Calculated properties

r2SCAN gives the (110) surface of HoAu2In [Fm-3m] (4.9 Å film) (remark: doubtful: the cells may be in different spin or electronic states, so their differences needn't come from the stated change) a magnetic moment of 0.89 μB/atom. r2SCAN gives the In_Au defect in Au1 Cu2 Pt9 [P4/mmm] (1 of 4 replaced) a density of electronic states g(E) within roughly 0.4 eV on either side of the Fermi level of 0.801 states/eV per atom. MACE-MPA-0 (machine-learned potential) predicts that Bi2 Ga1 Ti3 Zr3 [P-62m] has a Voigt–Reuss–Hill shear modulus of 61.65 GPa, a Young's modulus E in the Hill approximation of 156.9 GPa, a C11 of 195.0 GPa, a C12 of 88.91 GPa, a C13 of 80.22 GPa and a C33 of 154.5 GPa. r2SCAN predicts that the Ga_Zn defect (site 3 of 4) in Cd4 S7 Se1 Zn4 [P3m1] (1 of 12 replaced) has a unit-cell edge length a of 4.008 Å, a lattice parameter c of 26.46 Å, a ⟨dNN⟩ (dopant site, 4-fold coordination) of 2.436 Å and a relative change in mean atomic volume of 0.885 %. SevenNet-l3i5 (machine-learned potential) predicts that Au3 Bi1 In2 [Cmcm] (remark: without LO-TO splitting) has a top zone-centre optical mode of 133 cm-1. r2SCAN predicts that Bi1 Ca1 Na3 Sb2 Sr2 [Amm2] has a harmonic mean of the directional hole effective masses of 0.325 m_0. LAK predicts that a neutral N interstitial in CaRh2 [Fd-3m] (24-atom cell) has a density of electronic states g(E) within roughly 0.4 eV on either side of the Fermi level of 0.749 states/eV per atom. r2SCAN gives the (100) surface of SrYAgSe3 [P21/m] (8.0 Å film) a CBM depth below vacuum of 4.08 eV.